Compound & Symmetry & lab value & Method & Result \\
\hline
ZrTiVMnGe2 & Pmc21, orthorhombic & - & r2SCAN & maximum magnetic moment on an individual atom 3.20 Bohr magnetons; magnetic polarization J 0.11 T; absolute spin polarisation at the Fermi level 1 % \\
In2Te3 & R3m, rhombohedral & - & r2SCAN+rVV10 & net spin moment 0.0 μB/atom \\
Zr7C2 & P-3m1 & - & r2SCAN & formation energy from the elements -0.5 eV/atom \\
BaC2 & R-3m, rhombohedral & BaC2 (I4/mmm): formation enthalpy -17.7 kcal/mol (298 K) & r2SCAN & formation energy from the elements 0.0 eV/atom \\